* TiCoNi2 [P4/mmm]: DFT-r2SCAN E_form -0.3 eV atom⁻¹
* 4H-SiC sample with 10^20.7 aluminum impurity atoms per cubic centimeter, grown at an anion share of 1 and a temperature of 2200 °C: HSE06 defect energies in mass action (remark: in holes, at the solubility limit) base-10 logarithm of the doping limit per cm³ 19.38
* CuBeBr3 [C2/m]: r2SCAN+rVV10 density 4.29 g/cm^3, energy relative to competing phases 32 meV per atom, E_coh 3.28 eV atom⁻¹
* type-B CoSi2/Si interface with 2/3 ML P in plane 2 and a doping concentration of 3 × 10²⁰ cm⁻³: DFT-PBEsol work of separation 2.85 J/m², depth of the Fermi level E_F inside the slab's energy bands 0.069 eV
* GaP doped to 10^16.8 cm⁻³ with magnesium and grown at 850 °C with the anion chemical potential a fraction 0.8 of the way from the anion-poor to the anion-rich limit: HSE (33% exact exchange) with charged-cell correction acceptor binding energy 0.0392 eV
* MgO: MgO with 4 H added and 1 Mg removed, in charge state +2, structure 306d22: PBEsol E − E_initial -1.27 eV
* BaTh2Si6 [P6/mmm, #191], (0001) face: r2SCAN+rVV10 E_vac − E_F 2.2 eV
* ScOsSi [P-62m, #189]: DFT-PBEsol total magnetic moment per atom 0.0 μB per atom